Simulation summary

r²SCAN+D3(BJ) predicts that AgIrS2 (P-3m1, #164) (remark: doubtful) has a mean electronic relative permittivity of 14.81 and a long-wavelength refractive index (mean over directions) of 3.848.

r²SCAN predicts that ordered PbS0.2Te0.8 (R-3m, #166) (ε_biax = +2.25% in the (11-20) plane, all other strains zero) has a calculated band gap of 0.94 eV.

rev-vdW-DF2 predicts that In3GaTeSe3 (R3m) (-2.4% uniaxial strain along [11-20]) has a volume of 29.7 Å³ per atom.

r²SCAN-L predicts that Y6ScGaN8 (P2/m, #10) has a hole mass (harmonic mean over directions) of 0.431 m_e and a median energy of the optical transitions of 4.439 eV.

r²SCAN+rVV10 gives ScGa2AlN4 (Pm, #6) (at 2 GPa) a mean electron mass of 0.29 electron masses.

r²SCAN gives Al3GaNPAs2 (Cm, #8) an energy of formation of -0.66 eV per atom.

LDA predicts that Ru2RhNi2Ga5 (R-3m, #166) has a volume of 12.6 Å³ per atom.

HSE06 predicts that YPdAl5 (P4/mmm, #123) has a lowest optical phonon at the zone centre (negative if imaginary) of 134.9 cm⁻¹.

HSE06+D3(BJ) gives Sb6SeS5 (P1, #1) (at 0.5 GPa) a density of states within about 0.4 eV of the Fermi level of 0.057 states/eV per atom.

MEAM (force field) predicts that CuZr (Cm, #8) ([001] axis strained uniaxially by -3%) has a volume of 17.1 Å³ per atom.

LDA gives FeS6F2 (P-1) (spins ferromagnetic) a largest spin moment on one atom of 3.558 μB.

r²SCAN+D3(BJ) predicts that Ca2PbCl6 (P-31m) (+1.5% biaxial strain in the (0001) plane) has a volume of 29.1 Å³ per atom.

r²SCAN gives Sn2CdTe3 (C2/c, #15) (cell parameters taken from Sn2GeTe3) a calculated band gap of 0.00 eV.

r²SCAN+rVV10 gives C6H18Cr2N12 (R-3, #148) (at 4 GPa) a lattice constant a of 10.62 Å, a lattice constant c of 10.12 Å, a density of 1.823 g/cm³, a mean distance to the nearest neighbour of 1.118 Å, a shortest distance from Cr to its first shell of neighbours of 2.016 Å and a longest distance from Cr to its first shell of neighbours of 2.061 Å.

r²SCAN gives InAl5As3P3 (P3m1) (at 1.5 GPa) a volume of 22.1 Å³ per atom.

PBEsol predicts that Nb17O47 (P2/m) (on the lattice of W17O47) has a mean distance to the nearest neighbour of 1.905 Å and a mean distance from the Nb site to its first shell of neighbours of 1.957 Å.

r²SCAN predicts that FePt4Ni2Pd (Pm) has a volume of 14.0 Å³ per atom.

HSE06 predicts that Li3BrI2 (Imm2, #44) has a calculated smallest direct gap of 5.463 eV.

PBEsol predicts that Nb2WMoCo8 (P3m1) has a bulk modulus of 281 GPa.

r²SCAN gives Rh4PtSi2 (R-3m, #166) (cell parameters taken from Rh4NiSi2) a mean distance to the nearest neighbour of 2.386 Å and a mean distance from the Pt site to its 8 nearest neighbours of 2.589 Å.

PET-MAD-S 1.6 (machine-learned potential) predicts that Na2AgTlF6 (R3, #146) (-1% (11-20) biaxial strain) has an energy relative to the unstrained cell of 0.436 meV/atom and a mean in-plane stress, positive in tension of -0.495 GPa.

N12 gives Hf3S4SeTe (P3m1, #156) (+0.8% (0001) biaxial strain) a calculated band gap of 0.00 eV.

HSE06+BSE gives HgPbS (P3m1, #156) a median energy of the optical transitions of 2.773 eV.

r²SCAN predicts that HgCdZnSe3 (Imm2, #44) has an elastic Debye temperature of 187.9 K.